First-principles data

V₃SiGe₅ (C2) / PET-OMat-S (machine-learned potential) / bulk elastic modulus: 139 GPa
ScVFe2 (P4/mmm) / PET-OMat-S (machine-learned potential) / bulk elastic modulus: 154 GPa